First-principles data

When orthorhombic NiTi₂O₅ [Cmcm] is calculated with r2SCAN+U, the constant-volume specific heat capacity at 298 K is 0.637 kJ/(kg K).
We ran r2SCAN+rVV10 on orthorhombic Ba₂Se₃ [Cmc2₁] and found that its constant-volume specific heat capacity at 298 K is 0.238 kJ/(kg K).
We ran r2SCAN+rVV10 on triclinic In₂(N₂H₆)F₈·2H₂O [P1̄] and found that its constant-volume specific heat capacity at 298 K is 0.719 kJ/(kg K).
When BaFe2O4 [Cmc21] is calculated with r2SCAN+U, the constant-volume specific heat capacity at 298 K is 0.442 kJ/(kg K).
When orthorhombic ScSbTe₃ [Pnma] is calculated with r2SCAN+rVV10, the constant-volume specific heat capacity at 298 K is 0.220 kJ/(kg K).
When beta-ZnC₂O₄ is calculated with r²SCAN, the constant-volume specific heat capacity at 298 K is 0.679 kJ/(kg K).
We ran r²SCAN on monoclinic SrGe(PO₄)₂ [C2/c] and found that its constant-volume specific heat capacity at 298 K is 0.551 kJ/(kg K).
When Mg3HgTe4 [P-43m] is calculated with r2SCAN+rVV10, the constant-volume specific heat capacity at 298 K is 0.241 kJ/(kg K).
We ran r²SCAN on orthorhombic ZnBeS₂ [Pmn2₁] and found that its constant-volume specific heat capacity at 298 K is 0.591 kJ/(kg K).
We ran r2SCAN+rVV10 on orthorhombic InAlSeS₂ [Cmc2₁] and found that its constant-volume specific heat capacity at 298 K is 0.392 kJ/(kg K).
When monoclinic NaLiSi₂O₅·2H₂O [C2/c] is calculated with r²SCAN, the constant-volume specific heat capacity at 298 K is 1.08 kJ/(kg K).
When Sr2CuSi2O7 [P-421m] is calculated with r²SCAN, the constant-volume specific heat capacity at 298 K is 0.529 kJ/(kg K).
We ran r²SCAN on Sr-celsian (SrAl₂Si₂O₈) [C2/c] and found that its constant-volume specific heat capacity at 298 K is 0.642 kJ/(kg K).
We ran r²SCAN on aluminate sodalite Cd₄Al₆O₁₂Te and found that its constant-volume specific heat capacity at 298 K is 0.440 kJ/(kg K).
When orthorhombic Na₂CuScF₇ [Pnma] is calculated with r²SCAN, the constant-volume specific heat capacity at 298 K is 0.823 kJ/(kg K).
We ran r²SCAN on Tb(SO4)F·H2O [P21/c] and found that its constant-volume specific heat capacity at 298 K is 0.535 kJ/(kg K).
When GdCuOSe [P4/nmm] is calculated with r²SCAN, the constant-volume specific heat capacity at 298 K is 0.286 kJ/(kg K).